Calculated properties

1. Hf$_3$TiN$_4$ [R$\bar{3}$m, #166]: DFT (r2SCAN) elongation of the equilibrium shape 1, flatness of the equilibrium shape 1.01, share of the equilibrium shape on its main form of face 93 %, mean surface energy of the equilibrium shape 1.61 J/m², formation energy of a 5 nm particle -1.717 eV per atom, sphericity of the equilibrium shape 0.82
2. ZrSeS [P3m1]: r2SCAN+rVV10 elongation of the equilibrium shape 1, formation energy of a 5 nm particle -1.591 eV per atom
3. LaPd2 [Pnma]: DFT (r2SCAN) elongation of the equilibrium shape 1.02, flatness of the equilibrium shape 1.15, share of the equilibrium shape on its main form of face 23 %, mean surface energy of the equilibrium shape 1.02 J/m², formation energy of a 5 nm particle -0.620 eV per atom, sphericity of the equilibrium shape 0.94
4. zircon-type lutetium vanadate: DFT (r2SCAN) elongation of the equilibrium shape 1.63, flatness of the equilibrium shape 1, share of the equilibrium shape on its main form of face 62 %, mean surface energy of the equilibrium shape 0.82 J/m², formation energy of a 5 nm particle -3.158 eV per atom, sphericity of the equilibrium shape 0.85
5. CsSc$_3$Zr$_4$N$_8$ [R$\bar{3}$m, #166]: r2SCAN+rVV10 elongation of the equilibrium shape 1, share of the equilibrium shape on its main form of face 78 %, formation energy of a 5 nm particle -1.811 eV per atom, sphericity of the equilibrium shape 0.51
6. Co$_6$GaB$_2$ [Immm, #71]: DFT (r2SCAN) elongation of the equilibrium shape 1.01, flatness of the equilibrium shape 1.01, mean surface energy of the equilibrium shape 2.15 J/m², formation energy of a 5 nm particle 0.067 eV per atom, sphericity of the equilibrium shape 0.96
7. Hf$_9$Hg$_5$C$_8$ [P$\bar{3}$m1, #164]: DFT (r2SCAN) elongation of the equilibrium shape 1, flatness of the equilibrium shape 6.66, share of the equilibrium shape on its main form of face 78 %, mean surface energy of the equilibrium shape 0.70 J/m², formation energy of a 5 nm particle -0.652 eV per atom, sphericity of the equilibrium shape 0.53
8. CuNi$_9$O$_{10}$ [P$\bar{1}$, #2]: r2SCAN+U elongation of the equilibrium shape 1.02, flatness of the equilibrium shape 1.05, share of the equilibrium shape on its main form of face 35 %, mean surface energy of the equilibrium shape 1.05 J/m², formation energy of a 5 nm particle -1.080 eV per atom, sphericity of the equilibrium shape 0.81
9. Rb2Mg7Mo12O32 [P3m1]: DFT (r2SCAN) elongation of the equilibrium shape 1, flatness of the equilibrium shape 4.12, share of the equilibrium shape on its main form of face 65 %, mean surface energy of the equilibrium shape 0.73 J/m², formation energy of a 5 nm particle -2.253 eV per atom, sphericity of the equilibrium shape 0.68
10. Ba$_8$Ti$_6$O$_{19}$(O$_2$) [P4/nmm, #129]: r2SCAN+U+rVV10 elongation of the equilibrium shape 1, share of the equilibrium shape on its main form of face 57 %, mean surface energy of the equilibrium shape 0.83 J/m²
11. Mn2Fe3Al4 [P-3m1]: DFT (r2SCAN) elongation of the equilibrium shape 1, flatness of the equilibrium shape 1.04, share of the equilibrium shape on its main form of face 38 %, mean surface energy of the equilibrium shape 1.78 J/m², formation energy of a 5 nm particle -0.043 eV per atom, sphericity of the equilibrium shape 0.95
12. Ti$_6$GaC$_5$Sb [P2$_1$/m, #11]: DFT (r2SCAN) elongation of the equilibrium shape 1.08, flatness of the equilibrium shape 2.12, share of the equilibrium shape on its main form of face 48 %, mean surface energy of the equilibrium shape 1.22 J/m², formation energy of a 5 nm particle -0.724 eV per atom, sphericity of the equilibrium shape 0.77
13. orthorhombic LaYO3 [Pnma]: r2SCAN+rVV10 elongation of the equilibrium shape 1.01, flatness of the equilibrium shape 1.05, mean surface energy of the equilibrium shape 1.35 J/m², formation energy of a 5 nm particle -3.655 eV per atom, sphericity of the equilibrium shape 0.94
14. Y$_6$In$_3$O$_2$ [I4/mmm, #139]: r2SCAN+rVV10 (remark: with most of the surface rearranged) elongation of the equilibrium shape 1, flatness of the equilibrium shape 1.27, mean surface energy of the equilibrium shape 1.07 J/m², formation energy of a 5 nm particle -1.299 eV per atom, sphericity of the equilibrium shape 0.93
15. Cs$_{18}$Br$_{19}$ [P2/m, #10]: r2SCAN+rVV10 elongation of the equilibrium shape 1.02, flatness of the equilibrium shape 1.11, share of the equilibrium shape on its main form of face 45 %, mean surface energy of the equilibrium shape 0.25 J/m², formation energy of a 5 nm particle -1.916 eV per atom, sphericity of the equilibrium shape 0.84
16. Ni3SiH [P4/mbm]: DFT (r2SCAN) (remark: with most of the surface rearranged) elongation of the equilibrium shape 1.02, flatness of the equilibrium shape 1, mean surface energy of the equilibrium shape 1.59 J/m², formation energy of a 5 nm particle -0.198 eV per atom, sphericity of the equilibrium shape 0.95